Task: estimate the r²SCAN+rVV10 result for a substrate-free ZrO2 film 6 cation layers thick, cut parallel to the (110) plane of the tetragonal P42/nmc crystal (Miller indices referred to a 3.6 × 3.6 × 5.2 Å cell, 2 NH3 adsorbed per 26 Å² surface cell on each side) (remark: not checked against measurements; the bare film is only metastable; it may have no barrier to the lower form; sensitive to the arrangement of H; only metastable).
Answer: ionization energy shift with respect to the bare film (referenced to the bulk band edge, average of both faces) -2.62 eV

Q: What does r²SCAN+rVV10 give for a slab model of the orthorhombic Pca21 Hf0.5Zr0.5O2 (010) surface (free-standing, 6 cation layers) (polar axis: c, ordering: alternate Hf and Zr planes, adsorbate loading per face: 2 NH3 per 27 Å²) (remark: not checked against measurements; the bare film is only metastable; sensitive to the arrangement of H)?
A: The ionization energy shift with respect to the bare film (referenced to the bulk band edge, average of both faces) is -3.20 eV.